Ga4Al2As5N [Pm], neutral As-on-Ga antisite (site 1 of 4), 24-atom cell, from the pure elements
functional: PET-OMat-S (machine-learned potential)
formation enthalpy: 1.5 eV

ScSbSeTe2 [R3m]
functional: PBE+D3(BJ)
remark: doubtful
electronic density of states near the Fermi level (within about 0.2 eV): 0.020 states/eV per atom

Ni3Cu3Sn2 [P-6m2, #187]
functional: r2SCAN
electronic density of states near the Fermi level (within about 0.4 eV): 0.489 states/eV per atom

CuAu-ordered InGaSb2
functional: PBEsol
density: 5.666 g/cc
avg. NN distance rNN: 2.702 Å
mean interatomic distance between indium and its 4 nearest neighbouring atoms: 2.793 Å
mean interatomic distance between gallium and its 4 nearest neighbouring atoms: 2.672 Å